compound, symmetry, system, method, remark, result
alpha-quartz SiO2, P3221, "Hf on Si's site next to interstitial H, net spin 1 μB at charge 0 and 0 μB at charge -1, in a metastable form at charge 0", HSE06 hybrid DFT, one charge is never the lowest (negative U); such values missed their lab check, "E(q = 0, R_eq of q = -1) − E(q = 0, R_eq of q = 0) 2.09 eV; E(q = -1, R_eq of q = 0) − E(q = -1, R_eq of q = -1) 3.17 eV"
ZnGaInO4, P2/m, "vacancy–hydrogen complex (V(Ga)–H(i)), ordered-cation model, N↑ − N↓ equivalent to 1 μB at q = +1 and 0 μB at q = 0", r2SCAN meta-GGA, one charge is never the lowest (negative U); the spin is unsure; from an extrapolated curve; such values missed their lab check, "E(q = +1, R_eq of q = 0) − E(q = +1, R_eq of q = +1) 0.71 eV; Huang–Rhys factor in charge state +1, starting from the geometry of charge state 0 24"
monoclinic HfO2, P21/c, "Tc on Hf's site, net spin 3 μB at charge 0 and 2 μB at charge -1", DD-r2SCAN, such values missed their lab check, "E(q = 0, R_eq of q = -1) − E(q = 0, R_eq of q = 0) 0.89 eV; Huang–Rhys factor in charge state 0, starting from the geometry of charge state -1 16; effective phonon frequency ħΩ for charge state 0 in the 0/-1 configuration coordinate diagram 50 meV; E(q = -1, R_eq of q = 0) − E(q = -1, R_eq of q = -1) 0.88 eV; Huang–Rhys factor in charge state -1, starting from the geometry of charge state 0 16; effective phonon frequency ħΩ for charge state -1 in the 0/-1 configuration coordinate diagram 49 meV"
beta-Si3N4, P63/m, "Ge on Si's site next to a vacancy of N, on the N site with 3 Si neighbours at a mean 1.73 Å, net spin 1 μB at charge 0 and 0 μB at charge -1, in a metastable form at charge -1", HSE06 hybrid DFT, such values missed their lab check, "E(q = 0, R_eq of q = -1) − E(q = 0, R_eq of q = 0) 1.06 eV; Huang–Rhys factor in charge state 0, starting from the geometry of charge state -1 26; effective phonon frequency ħΩ for charge state 0 in the 0/-1 configuration coordinate diagram 35 meV; E(q = -1, R_eq of q = 0) − E(q = -1, R_eq of q = -1) 1.07 eV; Huang–Rhys factor in charge state -1, starting from the geometry of charge state 0 26; effective phonon frequency ħΩ for charge state -1 in the 0/-1 configuration coordinate diagram 36 meV"
wurtzite GaN, -, "tin–vacancy complex (Sn(Ga)–V(Ga)), spin state with total moment 2 μB for defect charge 0 and 1 μB for defect charge -1", r2SCAN meta-GGA, such values missed their lab check, "E(q = 0, R_eq of q = -1) − E(q = 0, R_eq of q = 0) 0.41 eV; Huang–Rhys factor in charge state 0, starting from the geometry of charge state -1 9.5; effective phonon frequency ħΩ for charge state 0 in the 0/-1 configuration coordinate diagram 34 meV; E(q = -1, R_eq of q = 0) − E(q = -1, R_eq of q = -1) 0.37 eV; Huang–Rhys factor in charge state -1, starting from the geometry of charge state 0 8.3; effective phonon frequency ħΩ for charge state -1 in the 0/-1 configuration coordinate diagram 34 meV"
4H-SiC, -, "boron interstitial defect (B(i)), spin state with total moment 1 μB for defect charge 0 and 0 μB for defect charge -1", HISS, one charge is never the lowest (negative U); such values missed their lab check, "E(q = 0, R_eq of q = -1) − E(q = 0, R_eq of q = 0) 0.87 eV; Huang–Rhys factor in charge state 0, starting from the geometry of charge state -1 22; effective phonon frequency ħΩ for charge state 0 in the 0/-1 configuration coordinate diagram 38 meV; E(q = -1, R_eq of q = 0) − E(q = -1, R_eq of q = -1) 1.12 eV; Huang–Rhys factor in charge state -1, starting from the geometry of charge state 0 16; effective phonon frequency ħΩ for charge state -1 in the 0/-1 configuration coordinate diagram 69 meV"
diamond cubic Si, Fd-3m, "substitutional nickel (Ni(Si)), spin state with total moment 0 μB for defect charge 0 and 1 μB for defect charge -1", r2SCAN meta-GGA, the spin is unsure; such values missed their lab check, "E(q = 0, R_eq of q = -1) − E(q = 0, R_eq of q = 0) 0.11 eV; Huang–Rhys factor in charge state 0, starting from the geometry of charge state -1 6.3; effective phonon frequency ħΩ for charge state 0 in the 0/-1 configuration coordinate diagram 17 meV; E(q = -1, R_eq of q = 0) − E(q = -1, R_eq of q = -1) 0.12 eV; Huang–Rhys factor in charge state -1, starting from the geometry of charge state 0 8.5; effective phonon frequency ħΩ for charge state -1 in the 0/-1 configuration coordinate diagram 14 meV"
α-Al2O3, R-3c, "oxygen-site selenium (Se(O)), spin state with total moment 0 μB for defect charge +2 and 1 μB for defect charge +1", DD-r2SCAN, one charge is never the lowest (negative U); a lower electronic state was found; such values missed their lab check, "E(q = +2, R_eq of q = +1) − E(q = +2, R_eq of q = +2) 2.55 eV; E(q = +1, R_eq of q = +2) − E(q = +1, R_eq of q = +1) 2.87 eV"
cubic In2O3, -, "oxygen-site sulfur (S(O)), spin state with total moment 1 μB for defect charge +1 and 0 μB for defect charge 0", HSE06 hybrid DFT, one charge is never the lowest (negative U); such values missed their lab check, "E(q = +1, R_eq of q = 0) − E(q = +1, R_eq of q = +1) 0.84 eV; Huang–Rhys factor in charge state +1, starting from the geometry of charge state 0 29; effective phonon frequency ħΩ for charge state +1 in the +1/0 configuration coordinate diagram 24 meV; E(q = 0, R_eq of q = +1) − E(q = 0, R_eq of q = 0) 1.34 eV; Huang–Rhys factor in charge state 0, starting from the geometry of charge state +1 41; effective phonon frequency ħΩ for charge state 0 in the +1/0 configuration coordinate diagram 30 meV"
monoclinic Ga2O3, -, "gallium-site chromium (Cr(Ga)), 4-coordinate Ga site, mean Ga–O bond length 1.84 Å, spin-only moments 0 μB (charge +3) and 1 μB (charge +2)", DD-r2SCAN, such values missed their lab check, "E(q = +3, R_eq of q = +2) − E(q = +3, R_eq of q = +3) 1.20 eV; Huang–Rhys factor in charge state +3, starting from the geometry of charge state +2 26; effective phonon frequency ħΩ for charge state +3 in the +3/+2 configuration coordinate diagram 41 meV; E(q = +2, R_eq of q = +3) − E(q = +2, R_eq of q = +2) 1.25 eV; Huang–Rhys factor in charge state +2, starting from the geometry of charge state +3 27; effective phonon frequency ħΩ for charge state +2 in the +3/+2 configuration coordinate diagram 41 meV"
B4 ZnO, -, "oxygen divacancy (V(O)–V(O)), spin state with total moment 0 μB for defect charge +2 and 1 μB for defect charge +1", r2SCAN meta-GGA, one charge is never the lowest (negative U); such values missed their lab check, "E(q = +2, R_eq of q = +1) − E(q = +2, R_eq of q = +2) 1.08 eV; Huang–Rhys factor in charge state +2, starting from the geometry of charge state +1 69; effective phonon frequency ħΩ for charge state +2 in the +2/+1 configuration coordinate diagram 13 meV; effective phonon frequency ħΩ for charge state +1 in the +2/+1 configuration coordinate diagram 13 meV"